rev-vdW-DF2 gives Br adatom on Mo(110) precovered with 6.2 Br atoms per nm² (slab cell with a surface area of 1.12 nm²) (remark: this method missed its lab check on clean surfaces) a ΔE_ads (negative for stable adsorption) of -3.73 eV and a ΔE_ads relative to the clean surface (positive = weaker adsorption) of 0.33 eV.